Relaxed structures from a DFT study of the reaction O-H* + O-SnI3* → (O)2SnI2* + HI (later ligand exchange; following O-H* + SnI4 → O-SnI3* + HI; the grafted Sn is bonded to one O and one OH of the surface) on hydroxylated rutile SnO2(110), with 4.7 terminal OH and 4.7 bridging OH per nm²

They can include metastable forms and reference structures, such as a clean host or a free molecule. Learned potentials proposed many of the starting structures, and made any amorphous part.

A slab (H22I2O108Sn49), relaxed in r2SCAN+rVV10 with the first 90 atoms held:
181
Lattice="11.7086 0 0 4.0184 10.9974 0 0 0 30" pbc="T T F"
H 0.828 0.143 6.003
H 3.453 1.976 6.006
H 6.062 3.806 6
H 8.692 5.643 6.003
H 11.317 7.475 6.007
H 13.927 9.304 6.001
O 2.922 1.295 6.444
O 5.537 3.125 6.444
O 8.164 4.962 6.444
O 10.786 6.794 6.445
O 13.402 8.622 6.445
O 4.319 10.459 6.444
H 6.565 1.755 6.693
H 9.187 3.588 6.692
H 11.807 5.422 6.694
H 2.718 7.256 6.695
H 5.341 9.089 6.694
H 7.963 10.921 6.693
O 7.095 1.01 7.107
O 9.716 2.843 7.107
O 12.337 4.676 7.109
O 3.249 6.51 7.108
O 5.871 8.343 7.108
O 8.492 10.176 7.108
O 9.669 0.12 8.24
O 12.29 1.953 8.241
O 3.202 3.786 8.242
O 5.824 5.618 8.24
O 8.445 7.452 8.241
O 11.066 9.284 8.242
Sn 2.659 1.777 8.392
Sn 5.279 3.61 8.392
Sn 7.901 5.443 8.391
Sn 10.522 7.275 8.392
Sn 13.143 9.109 8.392
Sn 4.056 10.942 8.392
Sn 8.5 1.793 8.464
Sn 11.122 3.626 8.466
Sn 2.034 5.459 8.466
Sn 4.655 7.292 8.465
Sn 7.277 9.125 8.466
Sn 9.898 10.958 8.466
O 4.719 1.633 8.638
O 7.339 3.466 8.635
O 9.961 5.299 8.638
O 12.582 7.132 8.638
O 3.494 8.965 8.635
O 6.116 10.798 8.637
O 7.262 0.776 9.745
O 9.883 2.609 9.745
O 12.504 4.442 9.746
O 3.417 6.274 9.746
O 6.038 8.107 9.745
O 8.659 9.94 9.746
O 11.658 0.071 10.449
O 2.571 1.904 10.45
O 5.192 3.738 10.449
O 7.813 5.57 10.449
O 10.434 7.403 10.45
O 13.056 9.236 10.45
Sn 1.314 0.911 11.747
O 5.114 1.058 11.712
Sn 3.936 2.744 11.747
O 7.735 2.891 11.712
Sn 6.556 4.577 11.747
O 10.356 4.724 11.713
Sn 9.178 6.41 11.747
O 12.977 6.557 11.713
Sn 11.799 8.243 11.747
O 3.89 8.39 11.713
Sn 14.42 10.076 11.748
O 6.511 10.223 11.714
Sn 7.173 0.904 11.802
Sn 9.794 2.737 11.802
Sn 12.415 4.57 11.802
Sn 3.328 6.403 11.802
Sn 5.949 8.236 11.802
Sn 8.57 10.069 11.802
O 9.226 0.759 11.857
O 11.847 2.592 11.857
O 2.76 4.425 11.858
O 5.381 6.258 11.858
O 8.002 8.091 11.858
O 10.623 9.924 11.857
O 2.657 1.782 13.054
O 5.278 3.615 13.054
O 7.899 5.448 13.054
O 10.52 7.28 13.054
O 13.141 9.114 13.054
O 4.054 10.947 13.054
O 7.122 0.977 13.847
O 9.746 2.809 13.847
O 5.896 8.307 13.847
O 8.52 10.144 13.847
O 12.368 4.641 13.851
O 3.277 6.473 13.851
O 9.639 0.162 15.045
O 12.264 1.999 15.047
O 3.177 3.83 15.047
O 5.794 5.663 15.045
O 8.419 7.499 15.04
O 11.038 9.33 15.04
Sn 11.693 0.021 15.098
Sn 2.608 1.853 15.099
Sn 5.229 3.685 15.099
Sn 7.849 5.521 15.098
Sn 10.472 7.352 15.101
Sn 7.242 9.178 15.147
Sn 13.091 9.181 15.1
Sn 5.846 0.012 15.154
O 4.667 1.697 15.191
Sn 8.465 1.846 15.151
O 7.288 3.533 15.189
Sn 11.089 3.682 15.16
O 9.907 5.366 15.188
Sn 13.709 5.511 15.164
O 12.529 7.197 15.191
Sn 4.618 7.344 15.158
O 3.443 9.032 15.189
O 6.063 10.863 15.192
O 9.832 2.675 16.445
O 5.997 8.18 16.447
O 7.204 0.853 16.453
O 12.452 4.522 16.461
O 3.36 6.358 16.463
O 8.607 10.014 16.453
O 11.604 0.146 17.153
O 2.526 1.976 17.157
O 5.143 3.807 17.154
O 7.756 5.656 17.152
O 10.385 7.485 17.157
O 12.999 9.3 17.155
O 10.296 4.776 18.223
O 3.863 8.473 18.248
O 5.056 1.121 18.294
O 7.683 2.953 18.258
O 12.935 6.618 18.301
O 6.465 10.291 18.275
Sn 1.277 0.963 18.423
Sn 3.899 2.806 18.437
Sn 6.525 4.627 18.43
Sn 9.153 6.45 18.43
Sn 14.379 10.121 18.427
Sn 7.124 0.979 18.512
Sn 9.743 2.807 18.499
Sn 12.361 4.643 18.53
Sn 3.276 6.479 18.531
Sn 5.898 8.301 18.496
Sn 11.767 8.287 18.453
Sn 8.527 10.141 18.507
O 11.819 2.627 18.649
O 9.198 0.8 18.651
O 2.729 4.47 18.657
O 5.355 6.297 18.651
O 7.978 8.128 18.693
O 10.599 9.968 18.668
O 2.672 1.762 19.794
O 5.309 3.581 19.792
O 7.927 5.405 19.783
O 10.551 7.227 19.787
O 13.179 9.074 19.793
O 4.064 10.923 19.791
H 3.193 1.05 20.241
H 5.836 2.84 20.212
H 8.455 4.664 20.207
H 11.074 6.462 20.205
H 13.717 8.32 20.207
H 4.554 10.189 20.237
O 9.488 3.296 20.448
O 6.886 1.469 20.461
O 11.97 5.086 20.452
O 2.99 6.988 20.455
O 5.649 8.671 20.476
O 8.252 10.496 20.484
H 11.381 4.41 20.822
H 3.829 7.289 20.835
H 6.392 0.777 20.923
H 8.97 2.613 20.898
Sn 7.144 9.304 21.583
I 8.5 7.382 22.818
I 5.97 10.972 23.311

A slab (H22I2O108Sn49), relaxed in r2SCAN+rVV10 with the first 90 atoms held:
181
Lattice="11.7086 0 0 4.0184 10.9974 0 0 0 30" pbc="T T F"
H 0.828 0.143 6.003
H 3.453 1.976 6.006
H 6.062 3.806 6
H 8.692 5.643 6.003
H 11.317 7.475 6.007
H 13.927 9.304 6.001
O 2.922 1.295 6.444
O 5.537 3.125 6.444
O 8.164 4.962 6.444
O 10.786 6.794 6.445
O 13.402 8.622 6.445
O 4.319 10.459 6.444
H 6.565 1.755 6.693
H 9.187 3.588 6.692
H 11.807 5.422 6.694
H 2.718 7.256 6.695
H 5.341 9.089 6.694
H 7.963 10.921 6.693
O 7.095 1.01 7.107
O 9.716 2.843 7.107
O 12.337 4.676 7.109
O 3.249 6.51 7.108
O 5.871 8.343 7.108
O 8.492 10.176 7.108
O 9.669 0.12 8.24
O 12.29 1.953 8.241
O 3.202 3.786 8.242
O 5.824 5.618 8.24
O 8.445 7.452 8.241
O 11.066 9.284 8.242
Sn 2.659 1.777 8.392
Sn 5.279 3.61 8.392
Sn 7.901 5.443 8.391
Sn 10.522 7.275 8.392
Sn 13.143 9.109 8.392
Sn 4.056 10.942 8.392
Sn 8.5 1.793 8.464
Sn 11.122 3.626 8.466
Sn 2.034 5.459 8.466
Sn 4.655 7.292 8.465
Sn 7.277 9.125 8.466
Sn 9.898 10.958 8.466
O 4.719 1.633 8.638
O 7.339 3.466 8.635
O 9.961 5.299 8.638
O 12.582 7.132 8.638
O 3.494 8.965 8.635
O 6.116 10.798 8.637
O 7.262 0.776 9.745
O 9.883 2.609 9.745
O 12.504 4.442 9.746
O 3.417 6.274 9.746
O 6.038 8.107 9.745
O 8.659 9.94 9.746
O 11.658 0.071 10.449
O 2.571 1.904 10.45
O 5.192 3.738 10.449
O 7.813 5.57 10.449
O 10.434 7.403 10.45
O 13.056 9.236 10.45
Sn 1.314 0.911 11.747
O 5.114 1.058 11.712
Sn 3.936 2.744 11.747
O 7.735 2.891 11.712
Sn 6.556 4.577 11.747
O 10.356 4.724 11.713
Sn 9.178 6.41 11.747
O 12.977 6.557 11.713
Sn 11.799 8.243 11.747
O 3.89 8.39 11.713
Sn 14.42 10.076 11.748
O 6.511 10.223 11.714
Sn 7.173 0.904 11.802
Sn 9.794 2.737 11.802
Sn 12.415 4.57 11.802
Sn 3.328 6.403 11.802
Sn 5.949 8.236 11.802
Sn 8.57 10.069 11.802
O 9.226 0.759 11.857
O 11.847 2.592 11.857
O 2.76 4.425 11.858
O 5.381 6.258 11.858
O 8.002 8.091 11.858
O 10.623 9.924 11.857
O 2.657 1.782 13.054
O 5.278 3.615 13.054
O 7.899 5.448 13.054
O 10.52 7.28 13.054
O 13.141 9.114 13.054
O 4.054 10.947 13.054
O 7.123 0.976 13.85
O 9.744 2.809 13.85
O 12.362 4.64 13.846
O 3.281 6.477 13.846
O 5.9 8.307 13.85
O 8.52 10.14 13.85
O 9.643 0.166 15.045
O 12.261 1.998 15.044
O 3.177 3.829 15.042
O 5.797 5.665 15.045
O 8.418 7.495 15.048
O 11.038 9.33 15.044
Sn 11.696 0.018 15.097
Sn 2.606 1.853 15.099
Sn 5.229 3.686 15.099
Sn 7.85 5.516 15.097
Sn 13.709 5.511 15.142
Sn 10.47 7.353 15.101
Sn 13.091 9.186 15.098
Sn 5.843 0.015 15.158
O 4.665 1.7 15.19
Sn 8.467 1.845 15.158
O 7.286 3.53 15.189
Sn 11.085 3.678 15.159
O 9.911 5.367 15.189
O 12.529 7.197 15.194
Sn 4.622 7.348 15.161
O 3.44 9.029 15.183
Sn 7.243 9.176 15.159
O 6.065 10.864 15.192
O 12.465 4.511 16.445
O 3.36 6.341 16.446
O 7.212 0.85 16.457
O 9.822 2.695 16.461
O 5.984 8.192 16.46
O 8.609 10.013 16.457
O 11.614 0.139 17.149
O 7.764 5.633 17.15
O 2.516 1.976 17.158
O 5.145 3.813 17.156
O 10.38 7.489 17.162
O 12.998 9.315 17.152
O 5.068 1.123 18.237
O 10.332 4.812 18.241
O 3.824 8.448 18.225
O 7.685 2.956 18.301
O 12.921 6.612 18.288
O 6.471 10.29 18.301
Sn 1.274 0.954 18.436
Sn 3.908 2.787 18.424
Sn 6.523 4.633 18.441
Sn 9.137 6.456 18.429
Sn 11.771 8.291 18.43
Sn 14.388 10.13 18.431
Sn 7.13 0.98 18.516
Sn 9.741 2.819 18.527
Sn 12.37 4.631 18.496
Sn 3.278 6.477 18.498
Sn 5.891 8.311 18.528
Sn 8.517 10.133 18.516
O 9.201 0.807 18.647
O 11.819 2.625 18.646
O 5.349 6.298 18.647
O 7.968 8.128 18.646
O 2.741 4.464 18.677
O 10.601 9.96 18.694
O 2.67 1.759 19.798
O 5.298 3.587 19.795
O 7.932 5.407 19.787
O 10.526 7.268 19.795
O 13.171 9.081 19.784
O 4.084 10.898 19.787
H 3.166 1.014 20.232
H 5.83 2.866 20.229
H 8.465 4.645 20.195
H 13.703 8.348 20.21
H 4.609 10.132 20.198
H 11.001 6.593 20.323
O 3.054 6.989 20.45
O 6.806 1.357 20.468
O 9.456 3.337 20.451
O 12.077 4.949 20.479
O 5.514 8.758 20.451
O 8.274 10.572 20.467
H 10.284 3.726 20.773
H 4.919 8.087 20.819
H 2.57 6.308 20.932
H 12.61 4.371 21.035
Sn 5.733 0.176 21.597
I 11.108 9.245 22.833
I 4.575 1.83 23.352

A slab (H22I2O108Sn49), relaxed in r2SCAN+rVV10 with the first 90 atoms held:
181
Lattice="11.7086 0 0 4.0184 10.9974 0 0 0 30" pbc="T T F"
H 0.828 0.143 6.003
H 3.453 1.976 6.006
H 6.062 3.806 6
H 8.692 5.643 6.003
H 11.317 7.475 6.007
H 13.927 9.304 6.001
O 2.922 1.295 6.444
O 5.537 3.125 6.444
O 8.164 4.962 6.444
O 10.786 6.794 6.445
O 13.402 8.622 6.445
O 4.319 10.459 6.444
H 6.565 1.755 6.693
H 9.187 3.588 6.692
H 11.807 5.422 6.694
H 2.718 7.256 6.695
H 5.341 9.089 6.694
H 7.963 10.921 6.693
O 7.095 1.01 7.107
O 9.716 2.843 7.107
O 12.337 4.676 7.109
O 3.249 6.51 7.108
O 5.871 8.343 7.108
O 8.492 10.176 7.108
O 9.669 0.12 8.24
O 12.29 1.953 8.241
O 3.202 3.786 8.242
O 5.824 5.618 8.24
O 8.445 7.452 8.241
O 11.066 9.284 8.242
Sn 2.659 1.777 8.392
Sn 5.279 3.61 8.392
Sn 7.901 5.443 8.391
Sn 10.522 7.275 8.392
Sn 13.143 9.109 8.392
Sn 4.056 10.942 8.392
Sn 8.5 1.793 8.464
Sn 11.122 3.626 8.466
Sn 2.034 5.459 8.466
Sn 4.655 7.292 8.465
Sn 7.277 9.125 8.466
Sn 9.898 10.958 8.466
O 4.719 1.633 8.638
O 7.339 3.466 8.635
O 9.961 5.299 8.638
O 12.582 7.132 8.638
O 3.494 8.965 8.635
O 6.116 10.798 8.637
O 7.262 0.776 9.745
O 9.883 2.609 9.745
O 12.504 4.442 9.746
O 3.417 6.274 9.746
O 6.038 8.107 9.745
O 8.659 9.94 9.746
O 11.658 0.071 10.449
O 2.571 1.904 10.45
O 5.192 3.738 10.449
O 7.813 5.57 10.449
O 10.434 7.403 10.45
O 13.056 9.236 10.45
Sn 1.314 0.911 11.747
O 5.114 1.058 11.712
Sn 3.936 2.744 11.747
O 7.735 2.891 11.712
Sn 6.556 4.577 11.747
O 10.356 4.724 11.713
Sn 9.178 6.41 11.747
O 12.977 6.557 11.713
Sn 11.799 8.243 11.747
O 3.89 8.39 11.713
Sn 14.42 10.076 11.748
O 6.511 10.223 11.714
Sn 7.173 0.904 11.802
Sn 9.794 2.737 11.802
Sn 12.415 4.57 11.802
Sn 3.328 6.403 11.802
Sn 5.949 8.236 11.802
Sn 8.57 10.069 11.802
O 9.226 0.759 11.857
O 11.847 2.592 11.857
O 2.76 4.425 11.858
O 5.381 6.258 11.858
O 8.002 8.091 11.858
O 10.623 9.924 11.857
O 2.657 1.782 13.054
O 5.278 3.615 13.054
O 7.899 5.448 13.054
O 10.52 7.28 13.054
O 13.141 9.114 13.054
O 4.054 10.947 13.054
O 7.121 0.976 13.848
O 9.744 2.81 13.847
O 12.364 4.641 13.847
O 3.281 6.475 13.847
O 5.9 8.307 13.85
O 8.518 10.14 13.85
O 9.643 0.166 15.043
O 12.263 1.998 15.043
O 3.174 3.828 15.045
O 5.798 5.665 15.047
O 8.418 7.496 15.045
O 11.037 9.33 15.041
Sn 11.696 0.019 15.099
Sn 2.606 1.851 15.101
Sn 5.227 3.687 15.099
Sn 7.851 5.518 15.098
Sn 13.708 5.512 15.15
Sn 10.471 7.352 15.099
Sn 13.09 9.186 15.099
Sn 5.842 0.013 15.155
O 4.666 1.7 15.191
Sn 8.467 1.846 15.152
O 7.287 3.531 15.191
Sn 11.087 3.679 15.156
O 9.91 5.365 15.188
O 12.53 7.198 15.189
Sn 4.622 7.348 15.161
O 3.44 9.031 15.187
Sn 7.243 9.176 15.161
O 6.065 10.863 15.192
O 3.366 6.34 16.446
O 7.214 0.846 16.45
O 9.828 2.686 16.452
O 12.454 4.516 16.451
O 5.985 8.193 16.462
O 8.607 10.019 16.461
O 11.614 0.144 17.153
O 2.517 1.968 17.16
O 5.141 3.812 17.155
O 7.767 5.642 17.152
O 10.381 7.484 17.155
O 12.993 9.319 17.152
O 3.828 8.445 18.226
O 5.075 1.13 18.257
O 7.68 2.954 18.276
O 10.305 4.788 18.263
O 12.928 6.616 18.259
O 6.472 10.291 18.315
Sn 1.274 0.958 18.447
Sn 3.901 2.791 18.427
Sn 6.524 4.634 18.428
Sn 9.143 6.463 18.436
Sn 11.77 8.287 18.433
Sn 14.391 10.122 18.429
Sn 7.133 0.978 18.503
Sn 9.745 2.812 18.51
Sn 12.365 4.642 18.509
Sn 3.278 6.473 18.5
Sn 5.893 8.31 18.531
Sn 8.518 10.136 18.521
O 5.352 6.297 18.648
O 9.205 0.803 18.653
O 11.82 2.635 18.66
O 2.735 4.464 18.658
O 7.97 8.132 18.655
O 10.602 9.962 18.696
O 2.676 1.757 19.798
O 5.3 3.595 19.792
O 7.926 5.411 19.79
O 10.551 7.238 19.786
O 13.176 9.076 19.783
O 4.081 10.896 19.79
H 3.175 1.018 20.237
H 5.828 2.883 20.234
H 8.454 4.669 20.209
H 11.079 6.496 20.209
H 13.702 8.335 20.209
H 4.606 10.131 20.202
O 3.024 6.962 20.449
O 6.886 1.355 20.478
O 9.491 3.295 20.458
O 12.109 5.129 20.458
O 5.509 8.755 20.454
O 8.303 10.585 20.475
H 4.919 8.081 20.826
H 8.978 2.607 20.905
H 11.585 4.447 20.903
H 2.515 6.276 20.904
Sn 5.773 0.177 21.593
I 11.139 9.239 22.819
I 4.655 1.87 23.334
